Computed values

| Formula | Symmetry | System | Method | Remark | Electron affinity (EA) [eV] | experiment |
|---|---|---|---|---|---|---|
| (011̄2) rhombohedral Cs₃Zr₇BCl₂₀ surface | R3̄c, no. 167 | outermost layer 2 Cl, subsurface Zr, from the bulk band edges | r2SCAN+rVV10 | - | 3.53 | - |
| (011̄1) trigonal CaCu₂F₉ surface | P321, no. 150 | outermost layer F, subsurface F and F, from the bulk band edges | r2SCAN | The work function lies outside the usual range, so it may be wrong; The electron affinity lies outside the usual range, so it may be wrong | 9.17 | - |
| (1 0 3) tetragonal Sr₂Cu₂ZnO₂S₂ surface | I4/mmm, no. 139 | outermost layer ZnO, subsurface Sr, from the bulk band edges | HSE06 | - | 2.04 | - |
| Cu3AsS4 | Pmn21 | (010) surface, ending in Cu2S2 over CuAsS2, from the bulk band edges | r2SCAN | - | 4.85 | - |
| (101̄0) hexagonal Pr₄NS₃Cl₃ surface | P6₃mc, no. 186 | outermost layer S, subsurface 2 Cl, from the bulk band edges | HSE06 | 4f levels left out | 2.51 | - |
| (0 0 1) monoclinic Zn₃Mo₂O₉ surface | P2₁/m, no. 11 | outermost layer O, subsurface O and Mo, from the bulk band edges | r2SCAN | - | 4.83 | - |
| (101̄1) rhombohedral ordered Ga₀.₂₅Al₁.₇₅O₃ surface | R3̄, no. 148 | outermost layer 4 O, subsurface GaAl₃, from the bulk band edges | HSE06 | - | 0.57 | - |
| (2 1 1) cubic BaSe surface | Pm3̄m, no. 221 | outermost layer a half layer of BaSe, subsurface BaSe, from the bulk band edges | HSE06 | - | 2.23 | BaSe (cubic, Fm-3m): electron affinity = 0.95 eV (298 K) |
| (101̄0) trigonal MgBr₂ surface | P3̄m1, no. 164 | outermost layer Br, subsurface Mg, from the bulk band edges | r2SCAN+rVV10 | - | 2.68 | - |
| (1 1 1̄) monoclinic ordered CuIn₀.₅Ga₀.₅TeSe surface | C2, no. 5 | outermost layer Se, subsurface Ga, from the bulk band edges | r2SCAN+rVV10 | - | 4.69 | - |
| (1 0 0) β-B₂O₃ surface | Cmc2₁, no. 36 | outermost layer O, subsurface B, from the bulk band edges | r2SCAN | - | -0.01 | - |
| AgSbTeO6 | P-31c | (0001) surface, ending in half a plane of Ag over 3 O, from the bulk band edges | r2SCAN | - | 5.14 | - |
| (1 0 1) anti-K2NiF4-type Ca₄Sb₂O surface | - | outermost layer CaO, subsurface Ca, from the bulk band edges | r2SCAN+rVV10 | - | 1.33 | - |
| (0 0 1) monoclinic BaCaCrF₇ surface | P2/c, no. 13 | outermost layer 3 F, subsurface Ba, from the bulk band edges | r2SCAN+U | - | 1.95 | - |
| CaSi(PO4)2 | C2/m | (112) surface, ending in O over O and P, from the bulk band edges | r2SCAN | - | 2.42 | - |
| (2 4 1) orthorhombic Ca₃MgTe₄ surface | Cmmm, no. 65 | outermost layer Ca₂Te₂ (out of Ca₃MgTe₄), subsurface Ca₃MgTe₄, from the bulk band edges | r2SCAN+rVV10 | - | 2.55 | - |
| (1 0 0) orthorhombic BaP₄Te₂ surface | Pnma, no. 62 | outermost layer Te, subsurface Ba, from the bulk band edges | r2SCAN+rVV10 | - | 3.50 | - |
| (0 1 1̄) triclinic AgBSe₂ surface | P1̄, no. 2 | outermost layer Se, subsurface Ag, from the bulk band edges | HSE06 | - | 3.74 | - |
| YAlO3 | Pnma | (110) surface, ending in O over half a plane of O and Y, from the bulk band edges | r2SCAN | - | 0.74 | - |
| HfSe3 | P21/m | (10-1) surface, ending in half a plane of Se over Hf, half a plane of Se and Se, from the bulk band edges | r2SCAN+rVV10 | - | 4.74 | - |
| (0 0 1) monoclinic Na₂Te₂O₅ surface | C2/c, no. 15 | outermost layer O, subsurface Te, Na, 2 O, O, Te, Na, 2 O, Na, Te, O, 2 O, Na, Te, O and TeO, from the bulk band edges | r2SCAN | - | 2.11 | - |
| δ-Y2S3 | P21/m | (10-2) surface, ending in S over S and 2 S, from the bulk band edges | HSE06 | - | 4.44 | - |
| (1 1 1) orthorhombic CuCdVO₄ surface | Cmcm, no. 63 | outermost layer a half layer of Cd, subsurface O, from the bulk band edges | r2SCAN | - | 3.84 | - |
| (1 1 0) tetragonal ordered Mg₀.₅Cd₀.₅Te surface | I4̄2d, no. 122 | outermost layer MgCdTe₂, subsurface MgCdTe₂, from the bulk band edges | r2SCAN+rVV10 | - | 3.75 | - |